Crystal & Symmetry & Theory & Result \\
\hline
NaNO & C2/m & HSE06 & calculated direct band gap 3.76 eV \\
Li3TlF6 & Pna21 & r2SCAN+rVV10 & mean atomic volume 10.8 Å^3/atom \\